Crystal & Theory & Result \\
\hline
second configuration of the Cu Σ5(310) GB with interstitial C at site 2 & r2SCAN (our DFT code, on a learned potential's structure, mesh ang: 32) & grain boundary segregation energy per defect -0.21 eV \\
(10-11) Ru GB with O solute occupying the substitutional site with less free volume & r2SCAN (VASP, on a learned potential's structure, coarse mesh) & grain boundary segregation energy per defect -1.37 eV; E_GB -1.08 J/m2 \\
Σ27(115) grain boundary in Cu with substitutional O at the loose site (3-fold supercell) & HSE06 (our DFT code, on a learned potential's structure, coarse mesh) & grain boundary segregation energy per defect 0.0400 eV \\
(11-23) grain boundary in Ru with interstitial C at site 2 & r²SCAN & grain boundary segregation energy per defect -1.41 eV; GB expansion e_GB 0.410 Å \\
Σ3 (110) twist grain boundary in Mo with O at interstitial site 1 & r2SCAN (our DFT code, on a learned potential's structure, mesh ang: 32) & grain boundary segregation energy per defect -1.53 eV \\
S-decorated Ru (10-13) grain boundary (interstitial site 1 + loose substitutional site) & r2SCAN (VASP, on a learned potential's structure, cutoff ev: 450, mesh ang: 32, semicore: True) & grain boundary segregation energy per defect -1.53 eV \\
a Σ7(123) grain boundary in Mo with S in hole 2 & r²SCAN & grain boundary segregation energy per defect -2.78 eV; GB expansion e_GB 0.745 Å \\
S-doped Cu Σ3(110) twist GB (dopant on the small-volume substitutional site) & PET-MAD (a learned potential) & grain boundary segregation energy per defect -0.59 eV; GB expansion e_GB 0.691 Å \\
C-doped Mo Σ17(530) grain boundary (interstitial site 1) & r²SCAN & grain boundary segregation energy per defect -2.24 eV; E_GB 0.83 J/m2; GB expansion e_GB 0.308 Å; grain boundary specific resistivity 0.807 fΩ m² \\